Relaxed structures from a DFT study of interstitial O near the interface of Si4O5N2 on Si(001)

They can include metastable forms and reference structures, such as a clean host or a free molecule. Learned potentials proposed many of the starting structures, and made any amorphous part.

A periodic cell (H6N22O55Si154, charge +1, net moment 1 μB), relaxed in r2SCAN:
237
Lattice="11.5491 0 0 0 11.5491 0 -0.5436 -0.5228 28.8671" pbc="T T T"
O 10.913 7.296 0.167
O 3.304 11.338 0.334
O 0.394 11.36 0.31
Si 10.297 11.426 0.492
Si 2.197 3.559 0.646
Si 9.297 3.85 0.562
O 5.143 6.027 0.592
Si 4.573 7.541 0.645
Si 4.949 11.262 0.614
Si 5.198 3.282 0.817
Si 9.466 7.454 0.997
Si 2.271 7.596 1.002
Si 1.844 11.361 1.119
Si 9.556 1.797 1.811
O 5.551 8.079 1.836
Si 5.469 5.24 2.032
Si 1.791 5.534 2.018
Si 9.544 9.586 1.957
Si 5.488 1.463 2.139
Si 1.832 1.839 2.241
Si 9.375 5.524 2.225
Si 5.53 9.668 2.287
Si 1.814 9.423 2.377
Si 7.583 1.73 3.262
Si 11.346 1.871 3.408
Si 7.386 5.614 3.408
Si 11.401 5.568 3.417
Si 7.612 9.665 3.386
Si 3.644 5.562 3.497
Si 11.331 9.472 3.505
Si 3.696 1.73 3.627
Si 3.68 9.574 3.736
Si 7.488 3.665 4.727
Si 7.492 7.622 4.695
Si 7.578 -0.055 4.817
Si 11.352 7.511 4.803
Si 11.357 11.459 4.783
Si 3.691 3.695 4.915
Si 11.371 3.719 4.855
Si 3.694 7.517 4.869
Si 3.637 11.453 5.054
Si 9.405 3.723 6.148
Si 9.4 7.552 6.121
Si 5.655 -0.109 6.219
Si 9.469 -0.09 6.189
Si 1.738 3.696 6.23
Si 5.639 3.686 6.208
Si 1.73 7.548 6.176
Si 5.636 7.569 6.175
Si 1.66 -0.1 6.252
Si 5.639 5.641 7.543
Si 9.411 5.651 7.524
Si 1.704 9.486 7.53
Si 5.611 9.494 7.545
Si 9.437 9.493 7.501
Si 1.714 1.799 7.608
Si 5.618 1.785 7.587
Si 9.444 1.82 7.55
Si 1.736 5.643 7.569
Si 3.672 1.778 8.911
Si 7.535 1.783 8.928
Si 11.343 1.809 8.939
Si 3.691 5.654 8.905
Si 7.529 5.655 8.934
Si 11.341 5.657 8.909
Si 3.644 9.512 8.864
Si 7.531 9.504 8.902
Si 11.346 9.501 8.893
Si 3.652 7.612 10.246
Si 3.65 -0.143 10.265
Si 7.522 -0.135 10.298
Si 11.347 -0.131 10.278
Si -0.189 3.725 10.276
Si 3.674 3.702 10.251
Si 7.519 3.709 10.257
Si -0.184 7.603 10.264
Si 7.521 7.598 10.275
Si 1.732 -0.113 11.636
Si 5.565 -0.114 11.633
Si 1.753 3.703 11.617
Si 5.598 3.725 11.609
Si 9.429 3.657 11.608
Si 1.738 7.591 11.644
Si 9.453 7.61 11.627
Si 5.572 7.686 11.607
Si 9.445 -0.161 11.672
Si 9.469 5.618 12.846
Si 5.53 5.722 12.849
Si 1.724 1.799 13.029
Si 5.561 1.806 12.995
Si 9.433 1.758 13.029
Si 1.741 5.622 12.961
Si 1.765 9.531 13.016
Si 9.441 9.488 13.082
Si 5.62 9.574 13.075
Si 7.504 5.772 14.058
Si -0.223 5.428 14.256
Si 3.683 5.708 14.305
Si -0.201 1.691 14.42
Si 7.48 1.716 14.367
Si 3.656 1.96 14.391
Si -0.148 9.407 14.402
Si 3.678 9.808 14.401
Si 7.539 9.617 14.521
Si 7.318 3.839 15.28
Si -0.122 7.343 15.543
Si 7.497 7.538 15.612
O 3.596 8.796 15.687
Si -0.182 -0.249 15.801
Si 3.732 0.127 15.784
Si -0.291 3.576 15.819
Si 3.575 3.869 15.75
Si 7.619 -0.021 16.05
Si 3.695 7.226 16.113
Si 9.053 3.839 16.755
Si 5.63 4.394 16.811
Si 9.474 7.066 16.785
Si 1.736 0.201 17.024
Si 5.804 6.715 17.017
Si 1.592 6.752 17.038
H 1.596 1.69 17.07
Si 1.635 4.308 17.099
Si 5.57 -0.031 17.293
N 9.289 5.405 17.42
Si 9.687 -0.058 17.482
O 8.303 2.733 17.782
O 5.323 10.101 18.147
O 1.296 7.799 18.276
O 6.036 3.905 18.357
N 9.77 7.609 18.419
O 10.248 1.097 18.536
N 5.664 1.31 18.453
O 9.478 10.209 18.455
Si 6.91 2.562 18.627
O 1.973 3.635 18.56
O 6.312 6.904 18.56
Si 9.71 5.983 18.96
Si 1.845 -0.076 19.37
Si 9.393 8.915 19.427
O 11.146 5.427 19.47
O 3.4 8.643 19.521
Si 4.419 9.913 19.512
N 3.56 -0.128 19.612
Si 1.795 8.349 19.708
Si 4.546 1.288 19.811
Si 7.161 7.029 19.931
Si 10.864 1.297 20.048
N 1.043 1.45 19.978
N 7.809 8.639 20.021
O 7.418 2.294 20.128
Si 1.922 2.997 20.055
N 8.506 5.894 20.146
N 1.187 9.971 20.067
N 3.487 2.492 20.587
O 1.372 7.076 20.715
O 7.561 -0.327 20.807
Si 0.455 5.677 20.836
O 10.381 8.999 20.766
O 5.414 9.673 20.762
O 10.585 -0.034 20.914
O 10.147 2.483 20.897
O 1.33 4.266 20.983
H 6.168 6.816 20.983
Si 7.011 9.72 21.061
Si -0.105 10.177 21.192
Si 7.057 1.156 21.252
N 5.376 1.129 21.362
Si 9.026 5.619 21.754
N 10.759 5.844 22.046
H 2.916 0.49 22.105
Si 3.887 1.587 22.089
O 8.625 4.133 22.245
Si 9.258 2.651 22.27
O 8.011 1.621 22.471
O 8.112 6.679 22.574
O 7.296 9.251 22.6
O 0.535 10.369 22.68
Si 7.228 7.8 23.321
O 5.641 7.405 23.375
O 10.196 2.437 23.559
O 3.947 2.041 23.656
Si 10.967 6.152 23.731
H 1.267 4.723 23.752
O 10.802 7.739 24.076
Si 1.01 10.887 24.17
H 7.074 4.376 24.343
N 0.869 5.458 24.322
O 3.226 8.089 24.342
O 2.52 -0.077 24.38
O 9.654 5.526 24.474
O 0.065 0.553 24.647
Si 4.705 7.507 24.69
Si 3.582 1.035 24.922
Si 10.495 1.669 24.943
N 7.836 7.745 24.924
N 0.879 9.481 25.133
N 7.11 4.95 25.175
Si 8.387 6.082 25.321
Si 10.906 8.753 25.343
O 4.919 0.273 25.427
O 4.595 6.027 25.386
O 9.79 9.915 25.429
Si 2.197 8.502 25.548
O 9.211 0.928 25.599
N 5.379 8.622 25.819
O 11 2.793 25.979
Si 1.354 5.553 25.974
Si 7.061 8.832 26.032
N 7.276 10.555 26.023
O 3.03 1.946 26.142
Si 5.733 5.146 26.169
O 1.815 7.08 26.231
Si 8.903 11.02 26.233
O 2.478 4.47 26.408
Si 5.94 -0.077 26.652
O 10.879 7.918 26.726
O 2.959 9.385 26.66
N 5.098 3.671 26.795
Si 3.405 3.284 27.01
N 0.008 5.261 27.019
N 8.868 6.155 26.95
Si 4.456 9.107 27.167
O 6.501 1.298 27.307
Si -0.395 3.621 27.347
O 6.29 6.033 27.425
Si 10.458 6.514 27.427
O 7.451 8.386 27.554
O 9.229 11.02 27.83
Si 6.083 2.754 27.92
Si 7.622 6.799 27.945
N 5.101 10.544 27.882
O 0.719 2.83 28.201
O 4.381 7.898 28.222
O 9.893 3.6 28.327
O 7.429 3.456 28.48
H 1.201 7.329 28.521
N 3.191 2.984 28.732

A periodic cell (H6N22O55Si154), relaxed in r2SCAN:
237
Lattice="11.5491 0 0 0 11.5491 0 -0.5436 -0.5228 28.8671" pbc="T T T"
O 10.91 7.295 0.17
O 0.385 11.344 0.29
O 3.293 11.318 0.31
Si 10.291 11.417 0.489
Si 2.193 3.553 0.648
Si 9.295 3.842 0.569
O 5.133 6.019 0.581
Si 4.558 7.531 0.642
Si 4.935 11.246 0.616
Si 5.196 3.277 0.824
Si 9.462 7.445 1.004
Si 2.258 7.586 1.003
Si 1.836 11.346 1.108
Si 9.547 1.784 1.802
O 5.535 8.065 1.834
Si 5.457 5.234 2.027
Si 1.776 5.522 2.008
Si 9.535 9.58 1.952
Si 5.468 1.447 2.126
Si 1.823 1.821 2.22
Si 9.362 5.513 2.226
Si 5.515 9.657 2.278
Si 1.802 9.419 2.368
Si 7.563 1.713 3.246
Si 11.338 1.853 3.401
Si 7.367 5.605 3.403
Si 11.388 5.554 3.419
Si 7.596 9.65 3.378
Si 3.629 5.555 3.493
Si 11.321 9.453 3.504
Si 3.678 1.716 3.62
Si 3.669 9.561 3.731
Si 7.459 3.643 4.706
Si 7.471 7.607 4.691
Si 7.556 -0.068 4.805
Si 11.354 3.697 4.848
Si 11.332 7.494 4.801
Si 11.34 11.444 4.775
Si 3.67 3.68 4.899
Si 3.674 7.507 4.863
Si 3.616 11.443 5.043
Si 9.371 3.692 6.125
Si 9.377 7.526 6.119
Si 9.448 -0.107 6.178
Si 1.721 3.675 6.226
Si 5.613 3.667 6.197
Si 1.71 7.527 6.176
Si 5.614 7.551 6.174
Si 1.642 11.431 6.247
Si 5.632 11.424 6.212
Si 9.41 1.801 7.544
Si 5.614 5.617 7.536
Si 9.369 5.61 7.505
Si 1.679 9.468 7.524
Si 5.587 9.478 7.54
Si 9.404 9.475 7.487
Si 1.696 1.777 7.607
Si 5.593 1.768 7.581
Si 1.715 5.621 7.567
Si 3.654 1.751 8.919
Si 7.5 1.764 8.931
Si 11.316 1.796 8.926
Si 3.67 5.628 8.909
Si 7.496 5.62 8.932
Si 11.298 5.598 8.879
Si 3.619 9.492 8.86
Si 7.504 9.487 8.9
Si 11.314 9.479 8.873
Si 11.279 7.549 10.197
Si 3.62 7.595 10.245
Si 3.626 -0.175 10.277
Si 7.475 -0.155 10.305
Si 11.299 -0.146 10.253
Si -0.192 3.693 10.293
Si 3.666 3.676 10.261
Si 7.501 3.682 10.272
Si 7.475 7.572 10.261
Si 1.64 7.511 11.547
Si 1.68 -0.132 11.607
Si 9.42 3.641 11.614
Si 1.761 3.665 11.648
Si 5.581 3.688 11.631
Si 9.402 7.588 11.607
Si 5.542 7.656 11.617
Si 5.53 -0.161 11.673
Si 9.406 -0.154 11.664
Si 9.465 5.608 12.844
Si 5.527 5.695 12.861
Si 1.439 9.45 12.855
Si 5.562 1.762 13.02
Si 9.44 1.753 13.05
Si 1.743 5.609 12.967
Si 9.321 9.486 13.042
Si 1.738 1.745 13.058
Si 5.641 9.521 13.121
O 2.559 9.339 14.021
Si 7.509 5.761 14.058
Si -0.224 5.444 14.252
Si 3.695 5.717 14.331
Si -0.185 1.707 14.442
Si 7.487 1.714 14.381
Si 3.681 1.815 14.441
Si 11.216 9.416 14.352
Si 7.53 9.618 14.541
Si 3.987 9.46 14.774
Si 7.353 3.836 15.303
Si -0.103 7.381 15.513
Si 7.554 7.533 15.607
Si 3.627 3.825 15.745
Si -0.164 -0.258 15.785
Si -0.247 3.615 15.839
Si 3.832 -0.035 15.902
Si 3.846 7.444 16
Si 7.653 -0.011 16.068
Si 9.095 3.857 16.769
Si 5.659 4.407 16.822
Si 9.525 7.084 16.783
Si 1.717 6.91 16.935
Si 1.777 0.136 17.022
H 1.708 1.636 17.016
Si 5.854 6.735 16.999
Si 1.722 4.384 17.07
Si 5.645 -0.01 17.371
N 9.315 5.43 17.424
Si 9.724 -0.047 17.474
O 8.346 2.772 17.826
O 1.373 7.86 18.241
O 5.413 10.123 18.24
O 6.067 3.941 18.381
N 9.793 7.635 18.426
O 10.285 1.114 18.526
N 5.716 1.348 18.499
O 9.494 10.237 18.468
O 2.006 3.712 18.553
O 6.327 6.942 18.554
Si 6.951 2.608 18.662
Si 9.727 6.008 18.96
Si 1.876 -0.053 19.371
Si 9.41 8.939 19.432
O 11.162 5.446 19.468
N 3.593 -0.097 19.632
O 3.439 8.674 19.559
Si 4.458 9.943 19.568
Si 1.829 8.38 19.698
Si 4.576 1.324 19.831
Si 7.176 7.056 19.926
Si 10.899 1.325 20.034
N 1.077 1.489 19.955
Si 1.953 3.042 20.036
N 7.826 8.666 20.034
N 8.52 5.918 20.144
N 1.216 9.996 20.075
O 7.446 2.338 20.17
N 3.513 2.531 20.589
O 1.384 7.104 20.688
O 7.575 -0.3 20.831
Si 0.473 5.703 20.828
O 10.398 9.028 20.77
O 5.432 9.7 20.836
O 10.627 -0.002 20.909
O 10.174 2.503 20.891
O 1.354 4.297 20.98
H 6.182 6.838 20.977
Si 7.038 9.743 21.089
Si -0.081 10.2 21.191
Si 7.075 1.186 21.276
N 5.393 1.166 21.389
Si 9.044 5.638 21.749
N 10.777 5.866 22.041
H 2.917 0.534 22.104
Si 3.896 1.624 22.1
O 8.655 4.148 22.242
Si 9.289 2.666 22.268
O 8.041 1.639 22.492
O 8.124 6.687 22.574
O 7.338 9.266 22.622
O 0.546 10.386 22.685
Si 7.246 7.808 23.328
O 5.657 7.422 23.37
O 10.23 2.443 23.553
O 3.95 2.063 23.67
Si 10.977 6.16 23.731
H 1.269 4.723 23.752
O 10.81 7.745 24.077
Si 1.019 10.894 24.178
H 7.089 4.37 24.341
N 0.876 5.461 24.321
O 3.235 8.084 24.335
O 2.529 -0.068 24.376
O 9.663 5.531 24.47
O 0.075 0.557 24.665
Si 4.716 7.506 24.686
Si 3.587 1.042 24.928
Si 10.5 1.673 24.945
N 7.846 7.743 24.931
N 0.886 9.483 25.131
N 7.12 4.946 25.171
Si 8.395 6.079 25.325
Si 10.912 8.757 25.347
O 4.924 0.275 25.425
O 4.608 6.02 25.369
O 9.796 9.919 25.427
Si 2.206 8.5 25.542
O 9.208 0.926 25.579
N 5.385 8.614 25.821
O 10.983 2.799 25.985
Si 1.358 5.551 25.977
Si 7.066 8.828 26.039
N 7.276 10.551 26.02
O 3.029 1.946 26.148
Si 5.739 5.138 26.165
O 1.82 7.08 26.225
Si 8.902 11.022 26.229
O 2.485 4.471 26.402
O 2.968 9.386 26.647
Si 5.938 -0.083 26.657
O 10.882 7.918 26.726
N 5.101 3.667 26.792
Si 3.406 3.285 27.019
N 0.011 5.261 27.018
N 8.874 6.151 26.951
Si 4.459 9.099 27.169
O 6.498 1.293 27.307
Si -0.395 3.623 27.355
O 6.294 6.031 27.415
Si 10.462 6.515 27.433
O 7.456 8.38 27.558
O 9.224 11.026 27.823
Si 6.083 2.749 27.927
Si 7.626 6.792 27.95
N 5.103 10.535 27.881
O 0.728 2.825 28.188
O 4.371 7.884 28.214
O 9.902 3.608 28.344
O 7.438 3.449 28.464
H 1.196 7.316 28.517
N 3.191 2.984 28.732

A periodic cell (H6N22O55Si154, charge -2), relaxed in r2SCAN:
237
Lattice="11.5491 0 0 0 11.5491 0 -0.5436 -0.5228 28.8671" pbc="T T T"
O 10.91 7.291 0.155
O 3.304 11.331 0.313
O 0.396 11.358 0.29
Si 10.301 11.421 0.499
Si 9.3 3.843 0.567
O 5.149 6.027 0.59
Si 4.573 7.539 0.649
Si 4.947 11.256 0.622
Si 2.197 3.563 0.654
Si 5.196 3.286 0.828
Si 9.468 7.452 1.001
Si 2.274 7.593 1.012
Si 1.847 11.358 1.114
Si 9.561 1.791 1.812
O 5.558 8.08 1.829
Si 5.471 5.24 2.039
Si 1.793 5.53 2.019
Si 9.553 9.584 1.96
Si 5.486 1.46 2.135
Si 1.838 1.831 2.229
Si 9.377 5.519 2.224
Si 5.534 9.67 2.285
Si 1.819 9.431 2.372
Si 7.584 1.726 3.27
Si 11.356 1.863 3.411
Si 7.39 5.608 3.42
Si 11.404 5.565 3.426
Si 7.616 9.66 3.391
Si 3.647 5.564 3.507
Si 11.342 9.463 3.511
Si 3.694 1.728 3.632
Si 3.687 9.573 3.736
Si 7.497 3.656 4.744
Si 7.497 7.617 4.707
Si 7.582 -0.061 4.826
Si 11.358 7.508 4.81
Si 11.365 11.453 4.785
Si 3.694 3.69 4.918
Si 11.381 3.708 4.857
Si 3.695 7.521 4.873
Si 3.639 11.452 5.054
Si 9.412 7.546 6.135
Si 9.481 -0.099 6.197
Si 1.742 3.69 6.246
Si 5.637 3.679 6.221
Si 9.424 3.708 6.167
Si 1.734 7.544 6.191
Si 5.636 7.567 6.186
Si 5.653 11.432 6.229
Si 1.666 -0.108 6.262
Si 9.43 5.644 7.535
Si 1.709 9.482 7.548
Si 9.447 9.488 7.519
Si 1.722 1.787 7.624
Si 5.62 1.775 7.601
Si 9.46 1.8 7.576
Si 1.744 5.641 7.586
Si 5.641 5.638 7.552
Si 5.611 9.489 7.562
Si 3.675 1.755 8.938
Si 7.537 1.763 8.941
Si 7.54 5.65 8.924
Si 3.694 5.659 8.929
Si 11.357 5.659 8.941
Si 3.644 9.505 8.893
Si 7.537 9.498 8.914
Si 11.359 9.496 8.921
Si 11.365 1.782 8.978
Si 7.534 3.707 10.243
Si -0.167 -0.159 10.345
Si 3.666 -0.161 10.315
Si 7.502 -0.15 10.325
Si -0.174 3.715 10.296
Si 3.688 3.695 10.259
Si -0.164 7.61 10.311
Si 3.667 7.612 10.291
Si 7.51 7.581 10.27
Si 1.772 3.686 11.637
Si 5.623 3.719 11.599
Si 9.43 3.661 11.611
Si 9.435 7.617 11.62
Si 5.594 7.744 11.638
Si 1.773 -0.182 11.736
Si 9.434 -0.161 11.68
Si 1.758 7.615 11.717
Si 5.568 11.328 11.701
Si 9.477 5.628 12.845
Si 5.547 5.734 12.815
Si 5.601 1.777 12.949
Si 9.438 1.769 13.037
Si 1.751 5.612 12.976
Si 1.747 1.781 13.053
Si 9.346 9.489 13.077
Si 1.784 9.492 13.204
Si 5.341 9.523 13.225
Si 7.508 5.781 14.047
Si 3.726 1.925 14.346
Si -0.222 5.456 14.266
Si 3.714 5.712 14.291
Si -0.197 1.714 14.421
Si 7.48 1.722 14.372
Si -0.269 9.438 14.376
Si 7.42 9.629 14.464
Si 3.15 9.563 15.215
Si 7.332 3.853 15.282
Si -0.111 7.389 15.537
Si 7.523 7.569 15.585
Si 3.612 3.845 15.716
Si -0.222 -0.213 15.77
Si 3.825 0.154 15.8
Si -0.266 3.591 15.825
Si 3.735 7.417 15.927
Si 7.615 -0.035 16.046
O 2.122 9.716 16.575
Si 9.069 3.852 16.749
Si 5.626 4.435 16.793
Si 9.493 7.081 16.758
Si 1.777 -0.085 16.929
Si 1.683 6.807 16.95
Si 5.792 6.778 16.945
Si 1.685 4.325 17.046
H 1.534 1.485 17.055
Si 5.592 -0.009 17.296
Si 9.68 -0.039 17.446
N 9.289 5.424 17.41
O 8.301 2.775 17.805
O 5.339 10.122 18.167
O 1.347 7.606 18.344
O 6.027 3.947 18.352
N 9.772 7.626 18.409
O 9.489 10.229 18.445
O 10.201 1.111 18.538
N 5.678 1.332 18.475
O 1.998 3.706 18.549
O 6.285 6.955 18.513
Si 6.9 2.604 18.629
Si 9.708 6.003 18.939
Si 1.829 -0.099 19.264
Si 9.396 8.936 19.403
O 11.127 5.433 19.478
O 3.417 8.63 19.547
Si 4.408 9.923 19.506
N 3.546 -0.124 19.623
Si 1.812 8.315 19.703
Si 4.531 1.288 19.796
N 1.042 1.461 19.919
Si 7.146 7.06 19.874
Si 10.873 1.299 20.014
Si 1.913 3.003 20.006
N 7.805 8.663 19.998
O 7.395 2.344 20.147
N 8.49 5.919 20.124
N 1.194 9.933 20.052
N 3.476 2.503 20.575
O 7.553 -0.304 20.808
Si 0.455 5.679 20.826
O 1.369 7.077 20.777
O 10.359 9.011 20.766
O 5.408 9.69 20.769
O 10.621 -0.028 20.903
O 10.15 2.472 20.895
H 6.167 6.843 20.942
O 1.315 4.258 20.975
Si 7.005 9.738 21.038
Si 7.035 1.18 21.241
Si -0.088 10.167 21.158
N 5.358 1.136 21.367
Si 9.014 5.626 21.721
N 10.744 5.843 22.038
H 2.881 0.51 22.103
Si 3.862 1.598 22.067
Si 9.251 2.651 22.248
O 8.623 4.138 22.227
O 7.996 1.632 22.469
O 8.101 6.664 22.58
O 7.297 9.254 22.582
O 0.535 10.356 22.671
Si 7.225 7.805 23.299
O 5.636 7.411 23.369
O 3.929 2.047 23.646
O 10.172 2.442 23.559
H 1.31 4.789 23.707
Si 10.954 6.152 23.713
O 10.787 7.74 24.068
Si 1.004 10.882 24.148
H 7.072 4.387 24.33
N 0.858 5.46 24.314
O 3.222 8.085 24.338
O 2.511 -0.078 24.384
O 9.655 5.527 24.482
O 0.055 0.547 24.63
Si 4.704 7.51 24.685
Si 3.575 1.041 24.909
Si 10.488 1.667 24.931
N 7.828 7.751 24.911
N 0.874 9.479 25.126
N 7.107 4.953 25.167
Si 8.381 6.091 25.311
Si 10.901 8.751 25.334
O 4.913 0.276 25.418
O 4.596 6.028 25.379
O 9.784 9.912 25.432
Si 2.192 8.5 25.543
O 9.21 0.924 25.601
N 5.373 8.623 25.816
O 11.003 2.78 25.976
Si 1.347 5.548 25.963
Si 7.055 8.834 26.023
N 7.269 10.557 26.018
O 3.031 1.949 26.137
Si 5.732 5.145 26.166
O 1.815 7.075 26.225
Si 8.899 11.018 26.238
O 2.477 4.47 26.395
Si 5.929 -0.077 26.649
O 10.88 7.913 26.715
O 2.955 9.381 26.653
N 5.097 3.673 26.792
N 8.863 6.162 26.941
Si 3.402 3.286 27.014
N 0 5.255 27.004
Si 4.451 9.105 27.169
O 6.488 1.3 27.3
Si -0.396 3.614 27.343
O 6.291 6.036 27.417
Si 10.454 6.511 27.419
O 7.447 8.386 27.544
O 9.222 11.013 27.832
Si 6.078 2.755 27.929
Si 7.622 6.802 27.946
N 5.098 10.542 27.876
O 0.725 2.835 28.197
O 4.375 7.888 28.213
O 9.888 3.595 28.315
O 7.434 3.448 28.471
H 1.21 7.312 28.524
N 3.191 2.99 28.728

A periodic cell (H6N22O55Si154, charge -2), relaxed in r2SCAN:
237
Lattice="11.5491 0 0 0 11.5491 0 -0.5436 -0.5228 28.8671" pbc="T T T"
O 10.914 7.298 0.167
O 0.413 11.35 0.259
O 3.306 11.33 0.295
Si 10.32 11.423 0.502
Si 9.3 3.839 0.571
O 5.147 6.026 0.582
Si 4.57 7.536 0.644
Si 4.946 11.259 0.628
Si 2.205 3.564 0.664
Si 5.202 3.284 0.837
Si 9.471 7.457 1.019
Si 2.275 7.593 1.015
Si 1.852 11.357 1.104
Si 9.561 1.786 1.803
O 5.57 8.086 1.804
Si 5.473 5.24 2.034
Si 1.792 5.529 2.017
Si 9.556 9.595 1.959
Si 5.488 1.455 2.132
Si 1.837 1.83 2.222
Si 9.377 5.515 2.223
Si 5.541 9.67 2.278
Si 1.822 9.434 2.371
Si 7.586 1.733 3.246
Si 11.354 1.862 3.4
Si 7.387 5.616 3.408
Si 11.402 5.571 3.419
Si 7.62 9.662 3.382
Si 3.648 5.568 3.498
Si 11.343 9.465 3.51
Si 3.696 1.734 3.622
Si 3.694 9.573 3.728
Si 7.481 3.66 4.726
Si 7.499 7.62 4.703
Si 7.586 -0.053 4.81
Si 11.371 3.713 4.846
Si 11.35 7.509 4.812
Si 11.364 11.456 4.784
Si 3.691 3.696 4.911
Si 3.692 7.523 4.873
Si 3.645 11.456 5.044
Si 9.404 3.721 6.145
Si 9.405 7.548 6.135
Si 5.659 -0.108 6.217
Si 9.475 -0.095 6.19
Si 1.735 3.7 6.229
Si 5.636 3.695 6.213
Si 1.73 7.549 6.185
Si 5.637 7.571 6.179
Si 1.67 -0.107 6.251
Si 9.444 1.817 7.549
Si 5.633 5.644 7.545
Si 9.415 5.646 7.527
Si 1.705 9.484 7.534
Si 5.611 9.497 7.543
Si 9.436 9.492 7.501
Si 1.716 1.798 7.602
Si 5.618 1.788 7.583
Si 1.733 5.643 7.569
Si 3.672 1.779 8.911
Si 7.534 1.787 8.928
Si 11.346 1.808 8.941
Si 3.685 5.658 8.914
Si 7.527 5.657 8.935
Si 11.342 5.654 8.919
Si 3.645 9.511 8.871
Si 7.532 9.508 8.903
Si 11.347 9.503 8.899
Si 3.648 -0.142 10.273
Si 7.52 -0.136 10.3
Si 11.343 -0.13 10.291
Si -0.187 3.723 10.287
Si 3.674 3.703 10.259
Si 7.516 3.71 10.262
Si -0.188 7.606 10.273
Si 3.649 7.612 10.262
Si 7.52 7.602 10.281
Si 1.733 -0.11 11.645
Si 5.563 -0.108 11.634
Si 1.754 3.701 11.623
Si 5.596 3.728 11.612
Si 9.425 3.659 11.613
Si 1.737 7.594 11.649
Si 9.449 7.616 11.631
Si 5.572 7.689 11.611
Si 9.438 -0.154 11.681
Si 9.468 5.623 12.853
Si 5.533 5.725 12.856
Si 1.723 1.8 13.042
Si 5.555 1.807 12.997
Si 9.424 1.764 13.043
Si 1.736 5.624 12.966
Si 1.762 9.53 13.024
Si 9.433 9.492 13.091
Si 5.616 9.583 13.081
Si 7.502 5.775 14.069
Si -0.225 5.435 14.265
Si 3.68 5.709 14.311
Si -0.208 1.701 14.431
Si 7.469 1.724 14.377
Si 3.659 1.966 14.397
Si -0.152 9.412 14.407
Si 3.676 9.808 14.406
Si 7.533 9.621 14.534
Si 7.317 3.844 15.297
Si -0.129 7.35 15.552
Si 7.485 7.541 15.625
O 3.616 8.801 15.703
Si -0.196 -0.243 15.808
Si 3.728 0.133 15.788
Si -0.293 3.587 15.833
Si 3.578 3.871 15.76
Si 7.617 -0.019 16.055
Si 3.688 7.225 16.115
Si 9.055 3.846 16.758
Si 5.626 4.399 16.816
Si 9.465 7.078 16.782
Si 1.728 0.211 17.021
Si 5.794 6.712 17.021
Si 1.588 6.757 17.034
H 1.581 1.697 17.108
Si 1.633 4.322 17.09
Si 5.569 -0.028 17.287
N 9.279 5.415 17.432
Si 9.676 -0.048 17.479
O 8.309 2.749 17.814
O 5.322 10.11 18.168
O 1.29 7.806 18.286
O 6.027 3.91 18.377
N 9.767 7.618 18.432
N 5.666 1.31 18.468
O 9.478 10.228 18.482
O 10.24 1.101 18.555
Si 6.907 2.573 18.631
O 1.966 3.655 18.57
O 6.296 6.912 18.576
Si 9.706 5.992 18.958
Si 1.839 -0.068 19.359
Si 9.392 8.924 19.431
O 11.138 5.432 19.485
O 3.395 8.652 19.547
Si 4.415 9.922 19.521
N 3.553 -0.121 19.631
Si 1.788 8.357 19.709
Si 4.543 1.293 19.811
Si 7.159 7.035 19.93
N 1.039 1.46 19.99
N 7.808 8.646 20.032
Si 10.861 1.304 20.053
O 7.408 2.304 20.142
Si 1.918 3.007 20.052
N 1.181 9.98 20.073
N 8.504 5.902 20.154
N 3.484 2.5 20.592
O 1.368 7.085 20.727
O 7.556 -0.321 20.826
Si 0.453 5.684 20.84
O 10.374 9.01 20.781
O 5.408 9.681 20.778
O 10.587 -0.019 20.938
O 10.143 2.49 20.909
O 1.33 4.274 20.996
H 6.178 6.824 20.996
Si 7.007 9.725 21.067
Si -0.107 10.186 21.195
Si 7.047 1.165 21.257
N 5.367 1.133 21.372
Si 9.026 5.627 21.756
H 2.903 0.5 22.11
Si 3.877 1.592 22.089
N 10.757 5.847 22.053
Si 9.252 2.656 22.277
O 8.623 4.141 22.255
O 8 1.63 22.481
O 8.115 6.684 22.583
O 7.292 9.256 22.608
O 0.539 10.371 22.685
Si 7.228 7.803 23.327
O 5.642 7.404 23.377
O 10.187 2.438 23.567
O 3.941 2.047 23.655
Si 10.966 6.156 23.736
H 1.259 4.722 23.753
O 10.804 7.744 24.075
Si 1.012 10.89 24.174
H 7.082 4.38 24.345
N 0.87 5.462 24.322
O 3.229 8.084 24.337
O 2.52 -0.071 24.382
O 9.653 5.532 24.479
O 0.065 0.557 24.644
Si 4.709 7.507 24.697
Si 3.584 1.041 24.927
N 7.838 7.751 24.927
Si 10.495 1.672 24.953
N 0.88 9.482 25.131
N 7.111 4.957 25.174
Si 8.387 6.089 25.332
Si 10.906 8.756 25.347
O 4.922 0.274 25.419
O 4.6 6.024 25.384
O 9.793 9.92 25.425
Si 2.201 8.503 25.546
O 9.214 0.925 25.602
N 5.379 8.624 25.817
O 11.009 2.796 25.979
Si 1.355 5.551 25.98
Si 7.059 8.835 26.039
N 7.276 10.556 26.018
O 3.031 1.954 26.14
Si 5.736 5.143 26.179
O 1.816 7.08 26.222
Si 8.904 11.018 26.247
O 2.485 4.471 26.396
O 2.966 9.394 26.641
Si 5.937 -0.078 26.659
O 10.882 7.916 26.721
N 5.102 3.67 26.793
Si 3.409 3.288 27.027
N 0.007 5.262 27.013
N 8.871 6.163 26.953
Si 4.455 9.107 27.174
O 6.498 1.302 27.293
Si -0.387 3.619 27.359
O 6.3 6.042 27.417
Si 10.461 6.515 27.437
O 7.453 8.387 27.554
O 9.231 11.009 27.832
Si 6.084 2.752 27.938
N 5.104 10.541 27.877
Si 7.629 6.803 27.965
O 0.745 2.842 28.19
O 4.362 7.877 28.195
O 9.893 3.591 28.318
O 7.445 3.453 28.453
H 1.211 7.324 28.528
N 3.2 2.989 28.731
